First-principles data

Formula; Symmetry; Method; Remark; Formation enthalpy [eV per atom]
SrMg2PtGa intermetallic; No. 107; DFT (LDA); doubtful: it includes the strain energy of another functional's geometry; -0.6